First-principles data

compound & space group & system & method & remark & result \\
\hline
gas-phase reaction Si(nPr)Cl3 + NH3 → Si(nPr)Cl2(NH2) + HCl & - & - & transition-state theory on CCSD(T)//PBE0-D3(BJ) & not checked against measurements; the barrier from the reactants' complex may be much higher & base-10 logarithm of the per-molecule reaction rate in s⁻¹ at 200 °C and p(co-reactant) = 100 Pa -4.7; base-10 logarithm of the per-molecule reaction rate in s⁻¹ at 300 °C and p(co-reactant) = 100 Pa -3.5; base-10 logarithm of the per-molecule reaction rate in s⁻¹ at 400 °C and p(co-reactant) = 100 Pa -2.7 \\
HfZrO4 & Pc & Ti on Hf's site, polar orthorhombic phase, Hf and Zr in alternate (001) planes, charge -1, spin 1/2, about C1 symmetry, nucleus: O with 1 Ti at 2.06 Å, 1 Zr at 2.09 Å and 1 Hf at 2.11 Å, 2.06 Å from the atom with the most spin & r2SCAN on HSE06 geometries & in a test radical the isotropic part was over 25% off the all-electron value & isotropic hyperfine interaction with the oxygen-17 nucleus 1.61 MHz; ¹⁷O dipolar hyperfine coupling T (A∥ = a$_{iso}$ + 2T) -1.86 MHz \\
gaseous MgH(iPr) & - & name: hydrido(isopropyl)magnesium & binary-encounter-Bethe (BEB) theory on Hartree-Fock orbitals with an ωB97M-V threshold & not checked against measurements & peak electron-impact total ionization cross section (TICS) 12.1 Å²; electron energy at the ionization cross section maximum 64 eV \\
gas-phase reaction Zr(NMe2)3(NEt2) → ZrH(NMe2)3 + EtN=CHMe & - & - & PBE0-D3(BJ) & not checked against measurements; the saddle lies below the separated products & Δ‡H at 298 K (one step) 158.1 kJ/mol; entropy of activation at 298 K and 1 bar (one step) -16 J/(mol K) \\
amorphous 4:2:3 indium-gallium-zinc oxide & - & Zn atom (bonded to 5 O at 2.05 to 2.22 Å), pristine, quenched model 2 & r2SCAN & such values missed their lab check; a learned potential made the glass; the sign means little, as η is near 1 & ⁶⁷Zn quadrupole coupling constant (C_Q) -9.5 MHz; quadrupolar asymmetry parameter η$_{Q}$ 0.94 \\
amorphous 2:1:2 indium-gallium-zinc oxide & - & O atom (bonded to 1 In, 1 Ga and 1 Zn; 3.24 Å from the defect) at an O vacancy (charge 0; the missing O was bonded to 2 Ga and 1 Zn; nearest metals Ga at 1.4 Å, Ga at 1.7 Å, Zn at 2.0 Å, Zn at 3.0 Å and In at 3.2 Å) & LAK on r2SCAN geometries & such values missed their lab check; a learned potential made the glass & electric quadrupole coupling constant C_Q of the O-17 nucleus -3.41 MHz \\
Si (Fd-3m) with Sb on 3.12% of the Si sites (1.5×10²¹ cm⁻³) & - & periodic array of neutral dopants, at the undoped r2SCAN lattice, no spin-orbit coupling & LAK on r2SCAN geometries & not checked against measurements & ε$_{F}$ − ε$_{c}$ 0.352 eV \\
pair of bare W(110) and, as its reference, amorphous SiO$_{2}$ with 4.1 OH/nm² & - & initial uptake of MoOCl4 after the inhibitor butanal (100 Pa; a full layer wherever it stays), precursor pressure at the surface 10 Pa & transition-state theory on r2SCAN+rVV10 (no better than guessing on published processes) & this method missed its lab check on sticking probabilities; first steps on ideal surfaces, not a film's selectivity; one patch of a glass that a learned potential made; the limits are for a further step that takes 1 s or no time; the slab has a lower form; this approach missed its lab check on selectivity; uptake on W(110) is rough & lower limit of log10 r$_{uptake}$(W(110)) − log10 r$_{uptake}$(SiO$_{2}$) at 400 °C -2.4; lower limit of log10 r$_{uptake}$(W(110)) − log10 r$_{uptake}$(SiO$_{2}$) at 550 °C -4.4; orders of magnitude by which uptake on W(110) is faster than on SiO$_{2}$ at 400 °C, upper limit 1.8; orders of magnitude by which uptake on W(110) is faster than on SiO$_{2}$ at 550 °C, upper limit 2.3 \\
TiN(111) with a mixed O/OH termination (O:OH = 2:1) filling all sites of the next N layer & - & B atom (bonded to 3 Cl, and to O of the surface) of intact adsorbed BCl3, adsorption density 1.08 nm⁻² & PBEsol ΔSCF on r2SCAN+rVV10 geometries & its lab check passed, but had no case like this; an idealized termination & Fermi-referenced B 1s XPS binding energy calibrated to a single measured peak 193.05 eV \\
polar orthorhombic (space group No. 29) HfO$_{2}$ co-substituted with Al (6.25% of cation sites) and Ce (3.12% of cation sites) plus compensating O-site vacancies (1.56% of O sites) & - & σ = 0, Hf$_{29}$Al$_{2}$CeO$_{63}$ SQS (one configuration), monodomain, direction 1 = longest axis, direction 3 = +P defined from the fluorite structure & r2SCAN+rVV10 & not checked against measurements & elastic stiffness constant C$_{44}$ 88 GPa; elastic stiffness constant C$_{55}$ 74 GPa; elastic stiffness constant C$_{66}$ 118 GPa \\
pristine W(110) & - & reaction HfCp(NMe2)3 → C11H22HfN3* + H* (by C-H scission; HfCp(NMe2)3 = (cyclopentadienyl)tris(dimethylamido)hafnium) at a full inhibitor layer of isopropanol (bound by iPrOH → C3H7O* + ½ H2; 4.0 per nm²), less one molecule per cell,, 1.48 nm² surface unit cell & optB88-vdW//r2SCAN+rVV10 & not checked against measurements; a structure isn't fully relaxed & reaction energy to the adsorbed products, relative to the separated reactants -0.26 eV \\
amorphous phase of Y$_{2}$O$_{3}$ & - & reaction Y-O + HF → Y-F + H-O of one molecule with one Y-O bond, attack on the Y of an YO6 unit at one 2.32 Å bond chosen for a low saddle point, leaving O shared by 3 Y at 96° and 131° to that bond & r2SCAN+rVV10 & a learned potential made the glass & calculated E$_{LUMO}$ − E$_{HOMO}$ at Γ for the starting cell without the molecule 4.20 eV \\
gaseous AlFI2 & - & 10 Pa in 100 Pa of N2 & unimolecular rate theory on ωB97M(2)//PBE0-D3(BJ) & the same calculation in ωB97M-V missed its lab check on main-group rates & log k upper limit (base 10, k in s⁻¹) for total one-step unimolecular decomposition at 100 °C -32.2; log k upper limit (base 10, k in s⁻¹) for total one-step unimolecular decomposition at 200 °C -22.8; log k upper limit (base 10, k in s⁻¹) for total one-step unimolecular decomposition at 300 °C -16.8; log k upper limit (base 10, k in s⁻¹) for total one-step unimolecular decomposition at 400 °C -12.6 \\
a-Al$_{2}$O$_{3}$ with a surface OH coverage of 7.2 per nm² & - & H2 adsorbed on a full inhibitor layer of isopropanol (bound by iPrOH + OH* → C3H7O* + H2O; 3.6 per nm²), 1.11 nm² surface unit cell & r2SCAN+rVV10 & one patch of a glass that a learned potential made; the slab has a lower form & difference in cell dipole moment, after minus before adsorption (positive if its positive end points outward) 0.01 e Å; shift in the adsorption energy due to zero-point vibrations 0.09 eV; entropy change on adsorption (harmonic approximation, 250 °C, 1 bar) -97 J/(mol K) \\
tetragonal Ta$_{2}$Se & No. 129 & crystal structure from r2SCAN & r2SCAN & without dispersion, so weakly bound layers or chains may lie too far apart & resistivity–mean free path product for transport along a, constant-λ approximation 17.5 ×10⁻¹⁶ Ω m²; c-axis ρ₀λ figure of merit in the constant-mean-free-path approximation 42.5 ×10⁻¹⁶ Ω m²; ratio λ/⟨σ⟩ of mean free path to direction-averaged conductivity (constant λ) 21.8 ×10⁻¹⁶ Ω m² \\
sinoite (Si$_{2}$N$_{2}$O) & - & missing N atom neighboring O-site F, charge -1, spin 1/2, about C1 symmetry, nucleus: Si with 1 F at 1.68 Å, 2 N at 1.82 Å and 1 Si at 2.51 Å, with the most spin & PBEsol on HSE06 geometries & the isotropic part lacks core polarization & Fermi-contact hyperfine coupling a for silicon-29 -276 MHz; ²⁹Si anisotropic HFCC A$_{aniso}$ (A∥ = A$_{iso}$ + 2A_aniso) -25.2 MHz \\
amorphous InGaZnO4 & - & In atom (with a share of the trapped electrons; neighbours O at 2.10, 2.21, 2.34 and 2.41 Å; nearest metal In at 2.98 Å; 2.09 Å from the defect) at an O vacancy holding one H (charge -1; as H on metal; the missing O was bonded to 2 Ga and 1 Zn; nearest metals In at 2.0 Å, In at 2.1 Å, In at 2.4 Å, Ga at 2.8 Å and Ga at 3.5 Å) & HSE06 ΔSCF on r2SCAN geometries & not checked against measurements; a learned potential made the glass; it may ionize in a larger cell; metals trap two of the electrons, and in HSE06 such forms are almost never as stable as charge +1; without the cell's charged background, about 0.2 eV higher per unit of positive charge & In 3d core-level binding energy shift relative to the In average in the defect-free film -0.94 eV \\
boron in-diffusion at Ta(110) & - & B areal density 1.6 nm⁻², from the energetically preferred site in the top 2.15 Å to that 2.15–4.3 Å below the surface & BEEF-vdW on rescaled rev-vdW-DF2 geometries & not checked against measurements & ZPE-uncorrected overall barrier 1.55 eV \\
reaction MoH(Cp)* → MoH* + (Cp)* on Mo/N-terminated β-Mo2N(001) & - & - & harmonic transition-state theory on optB88-vdW//rev-vdW-DF2 & the same calculation in rev-vdW-DF2 missed its lab check on barriers; only an estimate, as no saddle converged & log10 of the forward rate constant in s⁻¹ at 200 °C -2.7; log10 of the forward rate constant in s⁻¹ at 300 °C 0.0; log10 of the forward rate constant in s⁻¹ at 400 °C 1.9; log₁₀(k_−1/s⁻¹), reverse step, per site with θ = 1 for each reacting adsorbate, T = 300 °C 7.7 \\
reaction Al(Me-amd)* → Al* + Me-amd* on Ru(10-11) & - & Me-amd: N,N'-dimethylacetamidinate & harmonic transition-state theory on RPBE//rev-vdW-DF2 & - & log10 of the forward rate constant in s⁻¹ at 200 °C 8.0; log10 of the forward rate constant in s⁻¹ at 300 °C 9.1; log10 of the forward rate constant in s⁻¹ at 400 °C 9.8; log₁₀(k_−1/s⁻¹), reverse step, per site with θ = 1 for each reacting adsorbate, T = 300 °C 7.4 \\
gaseous AsH & - & name: arsenic monohydride & ωB97M-V without VV10//ωB97X-D3(BJ) & not checked against measurements & orientationally averaged static electronic polarizability 5.01 Å^3 \\
cubic ZnSe & No. 216 & scandium replacing zinc at the intrinsic stacking fault on the (111) plane, charge state +1 & HSE06 on r2SCAN geometries & not checked against measurements & dopant segregation energy at the site closest to the fault plane, taken from the side of the polar fault with the lower dopant energy, negative values meaning segregation is favored -0.052 eV \\
gas-phase abstraction Ru(C6H6)(chd) + OH → Ru(cyclo[CH2CHCHCHCHCH])(C6H6) + H2O & - & chd: 1,3-cyclohexadiene & PW6B95-D3(BJ)//ωB97X-D3(BJ) & the same calculation in ωB97M-V missed its lab check on transition metals' reaction enthalpies & enthalpy of reaction at 298 K -139.8 kJ/mol \\
isolated system of one neutral helium atom and one neutral krypton atom & - & lowest electronic state found, relative to the separated-atom limit & scalar-relativistic CCSD(T) & the same calculation in r2SCAN missed its lab check on noble gases' repulsion below 80 eV; less sure, as one determinant describes the pair poorly & interaction potential at an internuclear distance of 0.9 Å 34.79 eV \\
monoclinic (P21/c) ZrO2 with C on 6.25% of the cation sites & - & stress-free, one quasi-random Zr30C2O64 cell & r2SCAN & not checked against measurements & average high-frequency dielectric constant ε$_{∞}$ 4.68 \\
polar orthorhombic (Pca21) HfO$_{2}$ with Y on 6.25% of the cation sites and Nb on 6.25% of the cation sites & - & fully relaxed Hf$_{28}$Y$_{2}$Nb$_{2}$O$_{64}$ supercell, one special quasi-random structure & r2SCAN+rVV10 & - & density 9.945 g/cm^3; effective polar-mode frequency 305 cm⁻¹ \\
PdAl & P213 & (201) surface, outer planes as cut: Pd/Pd/Pd/Al at depths of 0.0/0.4/0.6/0.8 Å & optB88-vdW//rev-vdW-DF2 & not checked against measurements & work function φ 4.52 eV \\
periclase (MgO) & - & oxygen divacancy, ground-state structure at each charge state q & HSE06 & the supercell may bias an open shell's anisotropy; not checked against measurements & shift of the defect formation energy on -1.5% hydrostatic volume change, q = +1, Fermi level pinned at the valence band maximum 66 meV; shift of the defect formation energy on +1.5% hydrostatic volume change, q = +1, Fermi level pinned at the valence band maximum -73 meV; strain-induced change in formation energy of the defect in charge state +1 with the Fermi level at the valence band maximum, most favourable orientation, (001) biaxial strain of -2% 121 meV; strain-induced change in formation energy of the defect in charge state +1 with the Fermi level at the valence band maximum, most favourable orientation, (001) biaxial strain of +2% -136 meV; formation energy at -1% strain under [110] uniaxial stress relative to the unstrained crystal, charge state +1, energetically most favourable orientation, Fermi level at the valence band maximum 49 meV; formation energy at +1% strain under [110] uniaxial stress relative to the unstrained crystal, charge state +1, energetically most favourable orientation, Fermi level at the valence band maximum 10 meV \\
In-doped layered hexagonal Al$_{0.67}$Sc$_{0.33}$N (12.5% of cation sites, layers held flat) & - & fully relaxed Al$_{26}$Sc$_{16}$In$_{6}$N$_{48}$ supercell, one special quasi-random structure & r2SCAN & not checked against measurements & energy difference from the wurtzite phase, E − E$_{wurtzite}$ 119.6 meV per formula unit \\
a rearranged form of bare β-Ga2O3(010), after replacing 2.9 O per nm² by 2 Br each & - & 1.37 nm² cell & r2SCAN+rVV10 & a rebuilt layer, which a real surface needn't reach & mean Bader charge before modification of surface Ga bonded to 1 Br of the added atoms 1.94 e; mean atoms-in-molecules (AIM) Bader charge after the modification for surface Ga having 1 added Br in its coordination shell 1.87 e; d$_{bb}$(Ga–O), mean over intact back bonds, before modification, surface Ga bonded to 1 added Br 1.973 Å; mean Ga–O back-bond length after modification, intact back bonds of surface Ga bonded to 1 added Br 1.966 Å \\
breakdown of AlH(CH$_{3}$)$_{2}$ already adsorbed on Al/Ir-terminated IrAl(110) into AlH(CH$_{3}$)* and CH$_{3}$* & - & - & harmonic transition-state theory on optB88-vdW//rev-vdW-DF2 & the same calculation in rev-vdW-DF2 missed its lab check on barriers; it probably has a faster way to split & reactive sticking coefficient at 300 °C (log10) 0.0 \\
the gas-phase dissociative ionization e⁻ + AlMe2(StBu) → AlMe2⁺ + StBu + 2 e⁻ & - & - & B2GP-PLYP-D3(BJ)//ωB97X-D3(BJ) & not checked against measurements & thermochemical onset at 0 K 10.05 eV \\